Calculated properties

Calculations on v$_{\mathrm{Se}}^{0}$ (site 2 of 3) in ordered W$_{0.75}$Mo$_{0.25}$S$_{0.5}$Se$_{1.5}$ (P$\bar{6}$m2, no. 187) (36-atom cell, from the pure elements) with DFT-HSE06 (remark: doubtful: it includes the strain energy of another functional's geometry) yield a ΔE$_f$ of 3.14 eV.